Calculated properties

crystal  symmetry  case  theory  smallest-magnitude principal value of the ¹⁷O hyperfine tensor [MHz]  ¹⁷O A-tensor eigenvalue of intermediate magnitude [MHz]  ¹⁷O A-tensor eigenvalue of largest magnitude [MHz]  core contribution to the ¹⁷O Fermi contact term [MHz]
ordered Hf0.5Zr0.5O2  Pc  N_{O}-Mg_{Hf} complex, polar orthorhombic phase, Hf and Zr in alternate (001) planes, charge +2, spin 1/2, on the O site with 2 Hf and 1 Zr at a mean 2.11 Å, about C1 symmetry, nucleus: O with 1 N at 1.34 Å, 1 Mg at 2.09 Å, 1 Zr at 2.39 Å and 1 Hf at 2.89 Å, 1.34 Å from the atom with the most spin  DFT-HSE06  13.1  15.5  -95.8  28.6
monoclinic ZrO2  -  N_{O}-C_{O} complex, charge +2, spin 1/2, on the O site with 3 Zr at a mean 2.09 Å and the O site with 3 Zr at a mean 2.09 Å, about C1 symmetry, nucleus: O with 4 Zr at 2.09 to 2.32 Å, 4.09 Å from the atom with the most spin  DFT-HSE06  -5.26  -5.36  -13.3  1.84